First-principles data

When a free-standing (110) slab of polar orthorhombic (Pca21) HfO2 with 16 cation layers (uncapped clean surfaces, c-axis polar) is calculated with PBEsol on r2SCAN+rVV10 geometries (remark: not checked against measurements), the surface energy (mean of both faces) is 1.68 J/m2, the energy relative to the bulk monoclinic (P21/c) phase is 299.6 meV per cation, the energy of the crystal that it was cut from relative to the bulk monoclinic (P21/c) phase is 60.0 meV per cation and the magnitude of the difference between its faces' vacuum levels is 0.02 eV. We ran r2SCAN on r2SCAN+rVV10 geometries on a free-standing (001) slab of polar orthorhombic (Pca21) ZrO2 with 6 cation layers (polar axis along c, under +1.5% biaxial strain, 1 OH⁻ adsorbed on the positive surface and 1 H⁺ on the negative surface per 27 Å² cell) (remark: not checked against measurements) and found that its surface energy (mean of both faces, relative to the equally strained crystal and free H2O at 0 K) is 1.22 J/m2, its energy relative to the bulk monoclinic (P21/c) phase without strain and free H2O at 0 K is 412.0 meV per cation and its energy of the equally strained crystal that it was cut from relative to the bulk monoclinic (P21/c) phase without strain is 63.7 meV per cation.